Computed values

We ran DFT-r2SCAN on the Ge_Cu substitutional defect at the Σ5(210)[001] STGB in fcc Cu (one Ge atom per 0.14 nm² of boundary, pulled along its normal at 0 K with the lateral lattice held, 30-site bicrystal 3.6 Å across at its narrowest with boundaries 12 Å apart, strain counted from the clean bicrystal's length) (remark: not fully relaxed) and found that its radius of the largest void, to the nearest nucleus (at 21% strain) is 2.9 Å and its largest lateral slip between neighbouring atoms (at 21% strain) is 2.3 Å. We ran DFT-r2SCAN on the Σ3 (112)[1-10] symmetric tilt grain boundary in fcc Ir (pulled along its normal at 0 K with the lateral lattice held, 32-site bicrystal 2.7 Å across at its narrowest with boundaries 13 Å apart, 450 eV cutoff, strain counted from the clean bicrystal's length) (remark: not fully relaxed) and found that its radius of the largest void, to the nearest nucleus (at 21% strain) is 3.5 Å and its largest lateral slip between neighbouring atoms (at 21% strain) is 4.4 Å.